formula  case  method  remark  core-level Ga 2p3/2 binding energy (from the vacuum level of the adsorbate-free surface, calibrated to one measured line) [eV]
bare amorphous InGaZnO4  surface Ga atom (bonded to 4 O, and to F of the adsorbate; 1.7 Å below the adsorbate-free surface's top heavy atom) beside intact adsorbed XeF2, coverage 0.86 per nm²  HSE06 ΔSCF on r²SCAN+rVV10 geometries  its lab check passed, but had no case like this; one small patch, and a learned potential made the glass; its calibration, in a metal, may not carry over; at best metastable, as a reacted form is lower  1123.11